NbVW$_{2}$ (space group P2/m, monoclinic), uniaxial [010] strain of +1.2% / GGA-PBE / DOS within ~0.2 eV of E$_{F}$ 0.817 states/eV per atom / ⟨v$_{F}$⟩ 4.696 10⁵ m/s / strain energy 1.312 meV per atom / tension-positive uniaxial stress 2.073 GPa
spinel CdCr$_{2}$S$_{4}$, FM / GGA-PBEsol / magnetization M 0.9 μB per atom [experiment: CdCr2S4 (spinel, Fd-3m): saturation moment per atom 0.86 μB]
MgCu2-type ZrV$_{2}$ / GGA-PBEsol / length of lattice vector a 7.257 Å / mass density 6.713 g/cm3 / average nearest-neighbor distance 2.713 Å [experiment: a = 7.439 Å (C15), density 6.4 g/cm³]
ordered Ga$_{0.5}$Al$_{0.5}$BN$_{2}$ (space group Pm, monoclinic) / GGA-PBE / directionally averaged hole effective mass (harmonic mean) 0.813 m_0 / shear modulus (VRH average) 130.5 GPa / isotropic Young's modulus in the Voigt–Reuss–Hill (VRH) scheme 330.4 GPa / Poisson's ratio (Voigt–Reuss–Hill average) 0.266 / Vickers hardness H$_{V}$ from an empirical formula 19.71 GPa
Ag$_{2}$CoSnO$_{4}$ (space group C2/m, monoclinic), AFM, alternating (110) planes / HSE03 / magnetization M 0.0 μB per atom
ordered AlSb$_{0.75}$P$_{0.25}$ (space group P$\bar{4}$3m, cubic), P$\bar{4}$3m-ordered / GGA-PBEsol / length of lattice vector a 5.989 Å / mass density 3.898 g/cm3 / average nearest-neighbor distance 2.518 Å
ordered AlSb$_{0.25}$As$_{0.5}$P$_{0.25}$ (space group P$\bar{4}$2m, tetragonal), same cell size and shape as Ga$_{4}$SbAs$_{2}$P / mBJ / calculated band gap E$_{g}$ 1.3 eV
ordered NbWS$_{0.5}$Se$_{3.5}$ (space group Pm, monoclinic) / LDA (remark: doubtful: it includes the strain energy of another functional's geometry) / formation energy -0.8 eV atom⁻¹
ordered Ge$_{0.5}$Si$_{0.5}$O$_{2}$ (space group Fmmm, orthorhombic), at 8 GPa / LDA / calculated direct band gap 4.536 eV
rhombohedral MoS$_{2}$, at 1 GPa / GFN1-xTB (tight binding) (remark: doubtful: it relaxed to a cell whose proportions differ from the given one's by over 8%) / min. optical phonon freq. at Γ (imag. as negative) 242.3 1/cm
In2Al2S5O (space group C2), +1% uniaxial strain along [100] / GGA-PBEsol / electron effective mass m* 0.14 m_0
Ge$_{7}$Si$_{5}$ (space group R3, rhombohedral) / MS2 / calculated direct band gap 0.880 eV
GaAlBN$_{3}$ (space group P3m1, trigonal) / r²SCAN / min. optical phonon freq. at Γ (imag. as negative) 146.5 1/cm
CdGeI$_{4}$ (space group Pm, monoclinic), uniaxial [010] strain of -1.5% / HSE06@PBE / calculated direct band gap 2.941 eV
ordered KTa$_{0.5}$Nb$_{0.5}$O$_{3}$ (space group P4/mmm, tetragonal) / GGA-PBEsol / length of lattice vector a 3.988 Å / lattice parameter c 7.977 Å / mass density 5.864 g/cm3 / average nearest-neighbor distance 2.157 Å / minimum distance from O to its nearest neighbors 1.992 Å / longest O–X distance (X = first-shell neighbor) 1.997 Å
Li$_{2}$SnF$_{6}$ (space group P$\bar{3}$1m, trigonal) / GGA-PBEsol / static k value 7